Calculated properties

amorphous In-Ga-Zn-O (In:Ga:Zn = 1:3:2), Ga atom (bonded to 4 O; 2.70 Å from the defect) at interstitial H (charge -1; as H on metal; nearest metals In at 1.8 Å, Ga at 2.7 Å, Ga at 2.7 Å, Zn at 2.8 Å and Zn at 2.9 Å) by r2SCAN (remark: such values missed their lab check; a learned potential made the glass; usually not the lowest form at this charge) => quadrupole coupling C_Q of ⁷¹Ga -12.5 MHz, field-gradient asymmetry η 0.46
gas-phase ion-pair formation e⁻ + GaEtCl2 → GaEtCl⁺ + Cl⁻ + e⁻ by B2GP-PLYP-D3(BJ)//ωB97X-D3(BJ) (remark: not checked against measurements) => thermochemical threshold energy at 0 K 7.65 eV
bare Mo(110) slab, surface Mo atom (bonded to 10 Mo, and to Ta and Cl of the adsorbate; level with the adsorbate-free surface's top heavy atom; one of 2 alike) beside the adsorbed product of the step TaCl5 → TaCl4* + Cl*, adsorption density 0.89 nm⁻² by r2SCAN on r2SCAN+rVV10 geometries (remark: the product may have lower forms) => Bader charge of Mo (ground state) 0.08 e, Bader charge of Mo (with the core hole, counting its charge) -0.39 e
pristine TiN (100) facet, Si atom (bonded to 4 Cl, and to N of the surface) of intact adsorbed SiCl4, adsorption density 0.86 nm⁻² by r2SCAN on r2SCAN+rVV10 geometries (remark: at best metastable, as a reacted form is lower) => Bader charge of Si (ground state) 2.74 e, Bader charge of Si (with the core hole, counting its charge) 1.76 e, adsorbate's gain of Bader electrons with the core hole (which overstates the charge transfer) 1.31
Ti₃O (#149), geometry optimized at the r²SCAN level by PBEsol => product ρλ of resistivity and mean free path (constant mean free path, along a) 47.3 ×10⁻¹⁶ Ω m², product ρλ of resistivity and mean free path (constant mean free path, along c) 23.8 ×10⁻¹⁶ Ω m², product ρλ of resistivity and mean free path (constant mean free path, from the conductivity's mean over directions) 35.6 ×10⁻¹⁶ Ω m²
gaseous Mo(O)HCl⁺, rearranged, cation of: chlorohydridooxomolybdenum by ωB97M-V//ωB97X-D3(BJ) => ground-state spin multiplicity 4
the gas-phase ligand exchange InF3 + SiH2Cl2 → InClF2 + SiH2ClF by ωB97X-D3(BJ) => In-F distance (reacting bond in the first reactant) 1.92 Å, In-F Mayer bond order (reacting bond in the first reactant) 0.91, Hirshfeld charge on the In in the first reactant 0.99 e, Si-Cl distance (reacting bond in the second reactant) 2.04 Å, Si-Cl Mayer bond order (reacting bond in the second reactant) 1.18, Hirshfeld charge on the Si in the second reactant 0.35 e
[Ge(C₃H₂O₄)(OH)₄]²⁻ anion in water, trigonal bipyramidal, singlet, ligand bound by 1 carboxyl O; ligand, in any protonation state: malonate by B3LYP-D4/C-PCM with no outer waters => bond length from Ge to the ligand's carboxyl O 2.149 Å, shortest bond length from Ge to hydroxide 1.790 Å, longest bond length from Ge to hydroxide 1.837 Å
gas-phase dissociation phenol⁺ → Ph + OH⁺ by ωB97M-V//ωB97X-D3(BJ) (remark: not checked against measurements) => dissociation energy at 0 K 9.44 eV
amorphous indium-zinc oxide (5:1 In:Zn), O atom (bonded to 4 In and 1 Zn; 2.93 Å from the defect) at interstitial H (charge -1; as a hydroxyl; nearest metals Zn at 2.1 Å, In at 2.5 Å, In at 2.5 Å, In at 2.6 Å and In at 3.2 Å) by r2SCAN (remark: not checked against measurements; a learned potential made the glass; it may ionize in a larger cell; metals trap two of the electrons, and in HSE06 such forms are almost never as stable as charge +1; without the cell's charged background, about 0.2 eV higher per unit of positive charge; with the core hole its sign may differ) => initial-state O 1s binding-energy shift (relative to its element's mean in the defect-free film) -0.03 eV, initial-state O 1s binding-energy shift (relative to the same atom without the defect) 0.01 eV
initially bare wurtzite ZnO(10-10), after adsorbing 6.0 HBr per nm², 1.34 nm² cell by r2SCAN+rVV10 (remark: a rebuilt layer, which a real surface needn't reach; from a provisional projection) => mean ICOHP of the intact back bonds to Zn before the modification (surface O bonded to 1 H of the added atoms) -2.48 eV, mean ICOHP of the intact back bonds to Zn after the modification (surface O bonded to 1 H of the added atoms) -1.73 eV
gaseous OsF3, name: osmium trifluoride by ωB97M-V//ωB97X-D3(BJ) (remark: not checked against measurements) => vertical ionization energy 10.52 eV, adiabatic ionization energy 9.74 eV, vertical electron affinity 2.22 eV, adiabatic electron affinity 2.62 eV